{"compound": "alpha-Al2O3", "space_group": "R-3c", "system": "interstitial Rh, charge +1, spin 1, about S6 symmetry, nucleus: Al with 6 O at 1.83 to 2.06 Å, 2.84 Å from the atom with the most spin, mean of 6 alike", "method": "r²SCAN on HSE06 geometries", "remark": "the isotropic part lacks core polarization", "²⁷Al isotropic hyperfine coupling constant [MHz]": -1.65, "²⁷Al anisotropic hyperfine constant b (A∥ = a + 2b) [MHz]": 0.67}
{"compound": "amorphous In-Ga-Zn oxide (In:Ga:Zn = 1:4:1)", "system": "O atom (bonded to 1 In and 2 Ga; 2.74 Å from the defect) at an O vacancy holding two H (charge +2; as one H on metal and a hydroxyl; the missing O was bonded to 3 Ga and 1 Zn; nearest metals Ga at 1.8 Å, Ga at 2.0 Å, Ga at 2.4 Å, Zn at 2.7 Å and Ga at 3.5 Å)", "method": "LAK on r²SCAN geometries", "remark": "such values missed their lab check; a learned potential made the glass", "oxygen-17 quadrupolar coupling C_Q [MHz]": 3.54}